PBEsol run on CuBa₂O₃ (space group #71), v_Ba× center, 30-atom supercell, elemental reference states (remark: doubtful) finished: defect formation energy = 5.77 eV
PBEsol run on Mg3Cu5 (space group C222), neutral Mg vacancy (next to 8 Cu and 4 Mg), 32-atom cell, Mg-rich finished: defect formation energy = 0.85 eV
PBEsol run on AuCu3-type In₃Y, In_Y× center, in the indium-rich limit, using a cell of 32 atoms (remark: doubtful) finished: defect formation energy = 0.83 eV
LDA run on RuWN (space group #129), v_N× center, 24-atom supercell, elemental reference states (remark: doubtful: it includes the strain energy of another functional's geometry) finished: defect formation energy = 1.27 eV
MACE-MPA-0 (machine-learned potential) run on B₂S₂Te, v_S× center in a sheet, 35-atom supercell, elemental reference states finished: defect formation energy = 2.94 eV
r2SCAN run on Nb₂TaHf₃N₆ (space group #156), v_Hf× center (site 3 of 3), 48-atom supercell, elemental reference states (remark: doubtful: it includes the strain energy of another functional's geometry) finished: defect formation energy = 1.72 eV
PBEsol run on LiBO₂ (space group #122), v_O× center, 32-atom supercell, elemental reference states finished: defect formation energy = 6.89 eV
r2SCAN+rVV10 run on MoWTe₄ (space group #187), Hᵢ× center, 24-atom supercell, elemental reference states (remark: doubtful: it includes the strain energy of another functional's geometry) finished: defect formation energy = 0.70 eV
LDA run on GeSi₄ (space group #160), v_Si× center (site 1 of 8), in the silicon-rich limit, using a cell of 40 atoms (remark: doubtful: it includes the strain energy of another functional's geometry) finished: defect formation energy = 3.17 eV
PET-OMat-S+D3(BJ) (machine-learned potential) run on BiSbS₃ (space group #2), S_Sb× center, 30-atom supercell, elemental reference states finished: defect formation energy = 1.34 eV
SevenNet-l3i5 (machine-learned potential) run on stishovite (SiO₂), v_Si× center, in the oxygen-rich limit, using a cell of 24 atoms finished: defect formation energy = 6.42 eV
PBEsol run on SnGe₂SeTe₂ (space group #156), Ge_Se× center, 24-atom supercell, elemental reference states (remark: doubtful: it includes the strain energy of another functional's geometry) finished: defect formation energy = 1.76 eV
PBE run on spinel Si₃N₄, v_Si× center (4-fold site), in the silicon-rich limit, using a cell of 28 atoms (remark: doubtful: the cell, or its vacuum, may be too small for this result) finished: defect formation energy = 9.22 eV
PBE run on MoGeSi (space group #107), v_Si× center, 27-atom supercell, elemental reference states finished: defect formation energy = 2.23 eV
PET-OMat-S (machine-learned potential) run on cubic Laves phase Fe₂Zr, v_Fe× center, in the iron-rich limit, using a cell of 24 atoms finished: defect formation energy = 2.59 eV
PBE run on CuLi₂S₂ (space group #115), v_S× center, -1.5% biaxial epitaxial strain on (001) (ordered-phase indexing), 30-atom simulation cell, elemental phases as reference finished: defect formation energy = 0.66 eV